Simulation summary

At the r2SCAN level, AmZn5 (P6/mmm) shows a plasma frequency of 4.19 eV, a rms Fermi velocity of 5.26 ×10⁵ m/s, a resistivity times mean free path of 15.8 ×10⁻¹⁶ Ω m², a lowest plasma frequency of 3.97 eV, a highest plasma frequency of 4.30 eV and a resistivity times mean free path along best axis of 15.1 ×10⁻¹⁶ Ω m². At the r2SCAN level, Fe2Co2NiIrAl2 (P-4m2) shows an electrons per atom (filled shells, Fe 3d) of 6.5, a band centre from the Fermi level (filled shells, Fe 3d) of -3.94 eV, an electrons per atom (filled shells, Co 3d) of 7.8, a band centre from the Fermi level (filled shells, Co 3d) of -2.73 eV, an electrons per atom (filled shells, Ni 3d) of 8.8 and a band centre from the Fermi level (filled shells, Ni 3d) of -2.89 eV. According to r2SCAN, RhPdGa2 (C2/m) has a calculated band gap of 0.00 eV. According to r2SCAN, WMoO6 (Amm2) has an electrons per atom (filled shells, W 5d) of 3.0, a band centre from the valence band top (filled shells, W 5d) of -4.38 eV, an electrons per atom (filled shells, Mo 4d) of 3.3, a band centre from the valence band top (filled shells, Mo 4d) of -4.53 eV, an electrons per atom (filled shells, O 2p) of 4.7 and a band centre from the valence band top (filled shells, O 2p) of -2.78 eV.